{"formula": "monoclinic In4GaBSb6", "sg": "#8", "xc": "PBEsol", "mean density of states in a window of roughly ±0.4 eV centred on E_F [states/eV per atom]": 0.114}
{"formula": "trigonal Y5AsSe3Te3", "sg": "#156", "case": "same cell size and shape as Bi5AsSe3Te3", "xc": "rVV10", "mean density of states in a window of roughly ±0.4 eV centred on E_F [states/eV per atom]": 0.588}
{"formula": "trigonal Sn3Si5C4", "sg": "#156", "xc": "PBEsol", "mean density of states in a window of roughly ±0.4 eV centred on E_F [states/eV per atom]": 0.209}
{"formula": "trigonal SnReS2Se2", "sg": "#156", "case": "-1% equibiaxial strain in (0001)", "xc": "r2SCAN+D3(BJ)", "mean density of states in a window of roughly ±0.4 eV centred on E_F [states/eV per atom]": 0.407, "E(ε) − E(0) [meV per atom]": 3.000, "average in-plane stress (σ_xx + σ_yy)/2 (tensile > 0) [GPa]": -2.250}
{"formula": "TiVC2", "sg": "P4/mmm", "xc": "LDA (VWN)", "mean density of states in a window of roughly ±0.4 eV centred on E_F [states/eV per atom]": 0.431}
{"formula": "trigonal Al3B5N8", "sg": "#156", "case": "at 1 GPa", "xc": "LDA", "mean density of states in a window of roughly ±0.4 eV centred on E_F [states/eV per atom]": 0.177}
{"formula": "Ta3AlC2 MAX phase", "xc": "LAK", "mean density of states in a window of roughly ±0.4 eV centred on E_F [states/eV per atom]": 0.157}
{"formula": "orthorhombic Au2Pd2SnSb", "sg": "#25", "xc": "PBEsol", "mean density of states in a window of roughly ±0.4 eV centred on E_F [states/eV per atom]": 0.466}
{"formula": "NiAl5", "sg": "R-3c", "xc": "PBE", "mean density of states in a window of roughly ±0.4 eV centred on E_F [states/eV per atom]": 0.482}
{"formula": "cubic W4GaS8", "sg": "#216", "case": "+0.75% equibiaxial strain in (001)", "xc": "PBE", "remark": "doubtful: the average over energy may be far from the value at the Fermi level itself, and can even change the other way", "mean density of states in a window of roughly ±0.4 eV centred on E_F [states/eV per atom]": 0.375}
{"formula": "monoclinic NbZrO4", "sg": "#7", "xc": "r²SCAN", "mean density of states in a window of roughly ±0.4 eV centred on E_F [states/eV per atom]": 0.426}
{"formula": "trigonal Ge7C", "sg": "#156", "case": "+3% [0001]/[1-100] shear strain", "xc": "PBEsol", "remark": "doubtful", "mean density of states in a window of roughly ±0.4 eV centred on E_F [states/eV per atom]": 0.126}
{"formula": "orthorhombic Pt10Zn3Sn3", "sg": "#38", "case": "+2.4% equibiaxial strain in (100)", "xc": "PBEsol", "mean density of states in a window of roughly ±0.4 eV centred on E_F [states/eV per atom]": 0.315, "E(ε) − E(0) [meV per atom]": 10.50, "average in-plane stress (σ_xx + σ_yy)/2 (tensile > 0) [GPa]": 4.143}
{"formula": "trigonal ScTiN2", "sg": "#164", "xc": "PW91", "mean density of states in a window of roughly ±0.4 eV centred on E_F [states/eV per atom]": 0.261}
{"formula": "trigonal Hf2VSnSe8", "sg": "#164", "case": "+4.5% [11-20]/[1-100] shear strain", "xc": "PBE", "mean density of states in a window of roughly ±0.4 eV centred on E_F [states/eV per atom]": 0.315, "spin polarization near the Fermi level [%]": 56.83, "highest spin magnetic moment among all atomic sites [Bohr magnetons]": 1.330}
{"formula": "rutile VO2", "sg": "P42/mnm", "xc": "PBEsol", "mean density of states in a window of roughly ±0.4 eV centred on E_F [states/eV per atom]": 0.529, "spin polarization near the Fermi level [%]": 86.01, "highest spin magnetic moment among all atomic sites [Bohr magnetons]": 1.172}
{"formula": "cubic LiAg2Al", "sg": "#225", "xc": "PBE", "mean density of states in a window of roughly ±0.4 eV centred on E_F [states/eV per atom]": 0.257}
{"formula": "orthorhombic NbWMo2S8", "sg": "#25", "xc": "PBE+D3(BJ)", "remark": "doubtful", "mean density of states in a window of roughly ±0.4 eV centred on E_F [states/eV per atom]": 0.240}
{"formula": "orthorhombic RhPtO4", "sg": "#47", "case": "+2.4% equibiaxial strain in (001)", "xc": "PBE", "mean density of states in a window of roughly ±0.4 eV centred on E_F [states/eV per atom]": 0.629, "E(ε) − E(0) [meV per atom]": 18.63, "average in-plane stress (σ_xx + σ_yy)/2 (tensile > 0) [GPa]": 11.05}
{"formula": "MoFeCo2P2", "sg": "P-62m", "xc": "r²SCAN", "mean density of states in a window of roughly ±0.4 eV centred on E_F [states/eV per atom]": 0.570, "spin polarization near the Fermi level [%]": -28.83, "highest spin magnetic moment among all atomic sites [Bohr magnetons]": 2.559}
{"formula": "orthorhombic Zn3Al2Ge3N8", "sg": "#35", "case": "+2.25% biaxial strain parallel to (001), zero out-of-plane strain", "xc": "PBEsol", "mean density of states in a window of roughly ±0.4 eV centred on E_F [states/eV per atom]": 0.027, "E(ε) − E(0) [meV per atom]": 13.10, "average in-plane stress (σ_xx + σ_yy)/2 (tensile > 0) [GPa]": 8.459}
{"formula": "trigonal TaW3S7Se", "sg": "#156", "xc": "rev-vdW-DF2", "mean density of states in a window of roughly ±0.4 eV centred on E_F [states/eV per atom]": 0.197}
{"formula": "Mn3NiCu2Al6", "sg": "P2/m", "case": "at 6 GPa", "xc": "PBE", "mean density of states in a window of roughly ±0.4 eV centred on E_F [states/eV per atom]": 0.457, "spin polarization near the Fermi level [%]": -22.25, "highest spin magnetic moment among all atomic sites [Bohr magnetons]": 2.032}
{"formula": "trigonal Hf2TiNb3N6", "sg": "#156", "case": "+1.5% [11-20] uniaxial strain", "xc": "LDA", "mean density of states in a window of roughly ±0.4 eV centred on E_F [states/eV per atom]": 0.405, "E(ε) − E(0) [meV per atom]": 2.418, "longitudinal stress in uniaxial tension (+) or compression (−) [GPa]": 5.210}